gaseous ZrF3(NMe2)⁻, doublet, anion of: (dimethylamido)trifluorozirconium by ωB97X-D3(BJ) => net Hirshfeld charge on the Zr atom 0.47 e, min. signed Hirshfeld charge on one F atom -0.37 e, highest net charge on an individual fluorine atom from Hirshfeld population analysis -0.35 e, Hirshfeld charge of the dimethylamido group -0.38 e, Hirshfeld spin on Zr 0.90, integrated spin density on each F atom (Hirshfeld partitioning) 0.02
Si(001)-(2×1):H surface, apart from the reacting sites, reaction AsH3(g) → AsH2* + H* (dissociative adsorption) at neighbouring atoms of two dimers in one row (bare Si and bare Si), 2.36 nm² cell by rev-vdW-DF2//r2SCAN+rVV10 (remark: not checked against measurements) => adsorption energy before reaction (negative if bound) -0.76 eV, energy of reaction, from isolated reactants to product -2.69 eV
gaseous TaFCl2, name: dichlorofluorotantalum by ωB97M-V without VV10//ωB97X-D3(BJ) (remark: not checked against measurements; a ground state's spin is unsure; spin-contaminated) => rotationally averaged electronic polarisability in the static limit 11.0 Å3
bare W(110), reaction [C2H3O2]* + HfCl4 → Cl* + [C2H3O2]HfCl3* at a full inhibitor layer of acetic acid (bound by AcOH → C2H3O2* + ½ H2; 7.4 per nm²), 1.48 nm² cell by optB88-vdW//r2SCAN+rVV10 (remark: not checked against measurements; a chelated product may be lower) => reaction energy from the separated reactants to the adsorbed products -1.11 eV
amorphous In-Ga-Zn oxide (In:Ga:Zn = 2:2:1), O atom (neighbours Ga at 1.82 Å (which has 4 O), Zn at 2.04 Å (5 O), In at 2.20 Å (6 O)), defect-free, quenched sample 1, 1 eV broadening, energy scale calibrated to ZnO's measured peak by LAK with a full core hole on r2SCAN geometries (remark: not checked against measurements; a learned potential made the glass) => O K-edge absorption intensity at the top of peak 1 of 3 (as a cross section) 1.14 Mb, O K-edge XAS peak cross-section (peak 2 of 3) 0.89 Mb, maximum cross-section of the 3rd of 3 peaks in the O K-edge absorption spectrum 0.27 Mb
cyclo[CH2CH2CH2CH2CHCH]_ads → cyclo[CH2CH2CH2CHCHCH]_ads + H_ads at the ruthenium (0001) surface by harmonic transition-state theory on r2SCAN+rVV10//rev-vdW-DF2 (remark: the same calculation in rev-vdW-DF2 missed its lab check on barriers) => log10(k_f/s⁻¹) at 200 °C 12.8, log10(k_f/s⁻¹) at 300 °C 12.8, log10(k_f/s⁻¹) at 400 °C 12.9, log10 k_b (s⁻¹ per site, unit coverages) at 300 °C 5.9, base-10 logarithm of the reactive sticking coefficient at 300 °C 0.0
a-Al2O3/a-InGaZn4O7 interface with a nearby oxygen vacancy, 1.4 Å into the amorphous InGaZn4O7 from interface 2, at a site bonded to 2 In + 2 Zn by DFT-HSE06 (remark: one site in one model; a metastable level; the glass itself may hold the carrier; this method missed its lab check) => +1/0 CTL referenced to the VBM of amorphous InGaZn4O7 1.99 eV, energy from the +1/0 transition level up to the amorphous InGaZn4O7 CBM 0.49 eV, +1/0 CTL referenced to the VBM of amorphous Al2O3 2.13 eV, energy from the +1/0 transition level up to the amorphous Al2O3 CBM 3.31 eV
gaseous trichloro(propyl)silane (Si(nPr)Cl3), C atom (bonded to 2 H, C and Si), isolated molecule by RPBE ΔSCF on r2SCAN+rVV10 geometries => C 1s binding energy (referenced to the vacuum level, calibrated to one measured line) 290.56 eV, C 1s BE shift from C with 4 bonded H neighbors in CH4 vapor -0.28 eV
gaseous SiF3(acac), name: (acetylacetonato)trifluorosilane by ωB97M-V without VV10//ωB97X-D3(BJ) => total dipole moment 7.75 D
gaseous TiCl3(NH3)⁻, triplet, anion of: amminetrichlorotitanium by ωB97M-V//ωB97X-D3(BJ) (remark: the singlet is spin-contaminated, so the true gap is probably about twice this) => singlet–triplet electronic energy gap (E_S − E_T) 0.41 eV
yttrium and niobium co-doped HfO2, monoclinic P21/c polymorph, 6.25% and 6.25% of cation sites respectively, stress-free, one quasi-random Hf28Y2Nb2O64 cell by r2SCAN+rVV10 (remark: not checked against measurements) => mean high-frequency relative permittivity 4.67
nitrogen substituting for oxygen in amorphous InGaZnO4 by DFT-r2SCAN (remark: a learned potential made the glass; not checked against measurements, and a related check on crystals missed; a single hole may be bound too weakly) => spread (1σ) of the +1/0 defect transition level over sites 0.37 eV, spread (1σ) of the 0/-1 defect transition level over sites 0.29 eV, SD over sites of the (+1/0) CTL above the VBM 0.38 eV, SD over sites of the (0/-1) CTL above the VBM 0.29 eV